Sn4Te3S3Se2, two-dimensional structure / PET-OMAD-S (machine-learned potential) / mixing enthalpy ΔH_mix with respect to Sn2S3Se and Sn2Te3Se in the same 2D structure 19.70 meV per atom